First-principles data

With one-shot HSE06 on r2SCAN+rVV10 orbitals and geometries, we obtain for a free-standing (011) film of 8 cation layers cut from polar orthorhombic (Pca21) Hf0.5Zr0.5O2 (polar axis c, Hf and Zr in alternate planes, 1×2 cell, with 1 × (OH⁻ added on the positive face and H⁺ added on the negative face) per 75 Å² cell) (remark: this method missed its lab check; sensitive to the arrangement of H; the k-mesh can miss a band edge) a bulk-based ionization potential (IP) of the positive polar face of 7.36 eV and an ionisation energy I from bulk Ev at the surface with negative bound charge of 8.00 eV.

Calculations on an unsupported 6-cation-layer (010) slab cleaved from ferroelectric o-HfO2 (Pca21) (polar axis ∥ c, biaxial strain ε = -3%, uncapped) with one-shot HSE06 on r2SCAN+rVV10 orbitals and geometries (remark: this method missed its lab check; the k-mesh can miss a band edge) yield an E_vac − E_VBM(bulk) averaged over both surfaces of 8.87 eV.

With r2SCAN+rVV10, we obtain for an unsupported 16-cation-layer ZrO2 (011) slab cleaved from the monoclinic P21/c phase (bare surfaces) (remark: the same calculation in HSE06 missed its lab check; the k-mesh can miss a band edge) an E_vac − E_VBM(bulk) averaged over both surfaces of 6.28 eV.